DFT results

compound	symmetry	method	vibrational Helmholtz free energy at 50 K [meV/atom]	vibrational Helmholtz free energy at 100 K [meV/atom]	vibrational Helmholtz free energy at 200 K [meV/atom]	vibrational Helmholtz free energy at 298 K [meV/atom]	vibrational Helmholtz free energy at 600 K [meV/atom]	vibrational Helmholtz free energy at 1000 K [meV/atom]
Ca2LaRuO6	Pc	r²SCAN	59	58	47	29	-63	-243
AlCoGaO4	P41, tetragonal	r2SCAN+U	77	76	70	58	-12	-161
La6Pd13Zn4	Im-3m	r²SCAN	19	13	-14	-53	-218	-495
BaO8Ru2	C2/m, monoclinic	r²SCAN	60	56	37	11	-107	-319
Ga2GeSe	I-42d, tetragonal	r²SCAN	30	25	5	-26	-165	-409
Cr3B7O13I	F-43c	r2SCAN+U	113	112	107	98	42	-80
AsAuBaSr	F-43m, cubic	r2SCAN+rVV10	14	4	-30	-76	-262	-569
FSSr	Cmce, orthorhombic	r²SCAN	36	33	17	-10	-133	-356
BaGd2S4	Pnma, orthorhombic	r2SCAN+rVV10	31	27	7	-23	-159	-398
CoSc2TiO6	R3	r2SCAN+U	68	67	60	46	-33	-193
CoFeO5P	Pnma, orthorhombic	r2SCAN+U	83	82	75	61	-15	-168
Sr2CoSi2O7	P-421m	r2SCAN+U	77	75	65	48	-38	-205
CoCu2F6	Cc, monoclinic	r2SCAN+U	49	47	34	12	-95	-295
AuBa5I5	C2/m, monoclinic	r2SCAN+rVV10	9	-3	-43	-95	-301	-634
AgAlSe2	P3m1, trigonal	r²SCAN	26	19	-6	-43	-199	-464
AsCaMgSbSr	Cmc21, orthorhombic	r2SCAN+rVV10	27	22	0.0	-32	-177	-428
BaCa2In6O12	P-6, hexagonal	r²SCAN	56	54	44	25	-70	-254
InMn2O6Ta	R3, rhombohedral	r2SCAN+U	60	58	48	30	-63	-242
Ba2CaFeO6	Fm-3m, cubic	r2SCAN+U	52	50	37	16	-87	-281
Ge2MgMnO6	C2/c, monoclinic	r2SCAN+U	73	72	65	50	-29	-188
MnSbO4	Cmmm	r2SCAN+U	74	73	66	53	-23	-179
Bi4I2Ru	I4/m, tetragonal	r2SCAN+rVV10	14	4	-31	-78	-267	-577
O8V3Zn2	C2/m, monoclinic	r2SCAN+U	69	68	60	44	-38	-201
AlNdNi	P-62m, hexagonal	r²SCAN	29	24	3	-28	-169	-414
CdP2	I4122, tetragonal	r²SCAN	42	38	21	-6	-128	-347
Ag2FeSnS4	I-42m	r²SCAN	32	26	4	-29	-171	-419
HgMgSSe	R3m, rhombohedral	r2SCAN+rVV10	29	23	-2	-38	-188	-448
Y2CSe	R-3m	r²SCAN	39	37	22	-3	-122	-337
NdAl3(BO3)4	C2/c	r²SCAN	108	107	103	93	35	-91
CdO3Se	Pnma, orthorhombic	r²SCAN	60	57	45	24	-77	-266
BeGeSb2	I-42d	r2SCAN+rVV10	41	37	19	-9	-134	-359
Ba2Mg17	R-3m, rhombohedral	r²SCAN	30	26	7	-22	-157	-395